Simulation summary

harmonic transition-state theory on RPBE//rev-vdW-DF2 predicts that the decomposition of surface-bound CCCHCHCCHO to surface-bound CCCHCHCCO and hydrogen adatom on Mo(111) has a log10 of the rate constant of the forward reaction in s⁻¹ at 200 °C of 10.2, a log10 of the rate constant of the forward reaction in s⁻¹ at 300 °C of 10.7, a log10 of the rate constant of the forward reaction in s⁻¹ at 400 °C of 11.1 and a base-10 logarithm of the per-site reverse rate constant in s⁻¹ at 300 °C and unit coverages of 4.6.
r2SCAN predicts that InGaZnO4 (R3m) containing 3.1×10²¹ cm⁻³ of Al_In defects (25% of In sites) (crystal with Ga and Zn in separate layers, periodic array of neutral dopants, at the undoped r2SCAN lattice, site symmetry 3m) (remark: not checked against measurements) has an average bond length around Al of 2.006 Å, a smallest interatomic separation between Al and its nearest neighbors (NN) of 2.002 Å, a longest Al nearest-neighbor bond length of 2.011 Å, an Al off-centering distance of 0.01 Å and an average nearest-neighbor distance of the replaced atom in the undoped crystal of 2.188 Å.
LAK with a full core hole on r2SCAN geometries gives an O atom (of a hydroxyl; neighbours In at 2.15 Å (which has 6 O), In at 2.24 Å (5 O), In at 2.36 Å (6 O); H at 1.065 Å; 1.06 Å from the defect) at interstitial H (charge +1; as a hydroxyl; nearest metals In at 2.6 Å, In at 2.6 Å, In at 2.7 Å, In at 2.8 Å and In at 2.8 Å) in amorphous ternary oxide containing indium and zinc in a mole ratio of 1 to 1 (remark: such values missed their lab check; a learned potential made the glass; includes a lasting rearrangement of the glass) an O K-edge NEXAFS onset shift referenced to the same atom without the defect of 1.03 eV and an O K-edge XAS centroid shift vs. the same atom in the defect-free structure of 0.76 eV.
optB88-vdW//rev-vdW-DF2 gives Ru(0001): Ru(CH2C(CH)CH2)(C6H6)* -> Ru(C6H6)* + CH2C(CH)CH2* (remark: the same calculation in rev-vdW-DF2 missed its lab check) a reaction barrier measured from the adsorbed reactant of 0.33 eV.
r2SCAN+rVV10 predicts that the reaction O-H* + (O)2AlCl* → (O)3Al* + HCl (later ligand exchange; following O-H* + AlCl3 → O-AlCl2* + HCl and then O-H* + O-AlCl2* → (O)2AlCl* + HCl; the grafted Al is bonded to two O and one OH of the surface) on a-SiO2 with 4.1 OH/nm² (1.45 nm² simulation cell) (remark: not checked against measurements; one patch of a glass that a learned potential made) has a reaction energy to the separated products of 1.50 eV, a best-site reaction energy, products separated of 1.41 eV, a reaction energy to the adsorbed products, before desorption of 1.04 eV and a product desorption energy of 0.46 eV.
ωB97M-V/SMD//B3LYP-D4 with no outer waters predicts that aqueous [Ru(NH3)(OH)(H2O)4]⁺ (octahedral, singlet) has a Wiberg bond index (WBI) for Ru–N(ammonia) of 0.43, a bond order between ruthenium and coordinated OH⁻ from Wiberg analysis of 0.45, a lowest Ru–O(H2O) WBI of 0.22 and a highest Wiberg bond index (WBI) between Ru and a coordinated water molecule of 0.28.
harmonic transition-state theory on rev-vdW-DF2 predicts that the reaction iPr-dad* → 2 CH3CH(CH3)NCH* on Ni/Si-terminated NiSi(111) (iPr-dad: 1,4-diisopropyl-1,4-diazabutadiene) (remark: this method missed its lab check on barriers; the barrier may be too low, as DFT didn't follow the whole path) has a base-10 logarithm of the per-site reverse rate constant in s⁻¹ at 300 °C and unit coverages of 6.1 and a log10 of the probability of reaction per surface impingement from the gas at 300 °C of 0.0.
dielectric-dependent range-separated hybrid r2SCAN gives a vacancy of Se beside a vacancy of Se across the layer in free-standing monolayer 2H-MoSe2 (remark: such values missed their lab check) a (-1/0) CTL above the VBM of 1.74 eV, a (-1/0) CTL below the CBM of 0.70 eV and a vacuum-referenced (0/-1) charge transition level of -4.25 eV.